With r2SCAN+rVV10, we obtain for the (111) surface of Hf4ON (P2/m) a work function of 3.97 eV.
Calculations on the (101) surface of Ti4N3 (C2/m) with r2SCAN yield a work function of 3.28 eV.
With PBEsol, we obtain for a (331) slab of SnPd2Y (Fm-3m) a work function of 3.37 eV.
Calculations on a (100) slab of La5Ge3N (Pnma) with r2SCAN+rVV10 yield a work function of 2.75 eV.
With r2SCAN, we obtain for a (130) slab of BiZr3O (Cmcm) a work function of 3.59 eV.
With r2SCAN, we obtain for a (131) slab of AlCu4Ce (Cmmm) a work function of 3.58 eV.
With r2SCAN, we obtain for a (001) slab of YB2C2 (P4/mbm) a work function of 3.29 eV.
Calculations on the (015) surface of Zr3Fe4Si4 (Immm) with r2SCAN yield a work function of 4.02 eV.
With r2SCAN+rVV10, we obtain for a (114) slab of BiNd2 (I4/mmm) a work function of 3.18 eV.
With r2SCAN, we obtain for a (010) slab of m-Al13Co4 (C2/m) (no spin) a work function of 4.33 eV.
Calculations on a (131) slab of ZrSi2 (Cmcm) with r2SCAN yield a work function of 4.26 eV. Experiment gives ZrSi2 (Cmcm) a work function of 3.95 eV.
With r2SCAN, we obtain for a (111) slab of Au3Mg2K (Cmcm) a work function of 3.13 eV.
Calculations on a (10-14) slab of Y2AsO (R-3m) with r2SCAN+rVV10 yield a work function of 2.68 eV.
With r2SCAN, we obtain for the (100) surface of Fe4Pt (I4/m) a work function of 4.24 eV.
With r2SCAN, we obtain for a (112) slab of D022 Al3Hf a work function of 4.05 eV.
Calculations on a (10-13) slab of PdSrSi (P6_3/mmc) with r2SCAN yield a work function of 3.09 eV.
With r2SCAN, we obtain for a (110) slab of CuZrSiAs (P4/nmm) a work function of 4.21 eV.
With r2SCAN, we obtain for a (100) slab of ordered Mg0.5Cd0.5 (Pmma) a work function of 4.01 eV.
Calculations on a (210) slab of Sc5Se4 (I4/m) with r2SCAN yield a work function of 2.96 eV.
Calculations on a (103) slab of Y5Si4 (P4_12_12) with r2SCAN yield a work function of 3.23 eV.
Calculations on a (11-20) slab of Al3PdNb2 (P6_3/mmc) with r2SCAN yield a work function of 4.42 eV.
With r2SCAN, we obtain for the (113) surface of TaMnPt6 (P4/mmm) a work function of 5.05 eV.
With r2SCAN, we obtain for a (010) slab of NiCo4Zr5 (Cmcm) a work function of 3.74 eV.
With r2SCAN+rVV10, we obtain for a (103) slab of Bi2Au2Cs (P2_1/m) a work function of 3.46 eV.
With r2SCAN, we obtain for a (111) slab of full-Heusler SnFeRh2 (Fm-3m) a work function of 4.05 eV.
Calculations on a (0001) slab of Ti2Hf3Sb3 (P6_3/mcm) with r2SCAN yield a work function of 3.51 eV.
Calculations on a (310) slab of ReW3 (Pm-3n) with r2SCAN yield a work function of 4.61 eV.
With r2SCAN, we obtain for a (104) slab of Al4CoFe3 (P4/mmm) a work function of 4.59 eV.
With r2SCAN, we obtain for a (111) slab of Ga2Ag4Ba (Cmmm) a work function of 3.51 eV.
With r2SCAN, we obtain for a (001) slab of Al4RhLu2Si2 (I4/mmm) a work function of 2.87 eV.
With r2SCAN, we obtain for a (100) slab of eta-carbide Co2Mo4C a work function of 3.83 eV.
Calculations on the (10-10) surface of NiAs-type PtSb (P63/mmc) with r2SCAN yield a work function of 4.61 eV.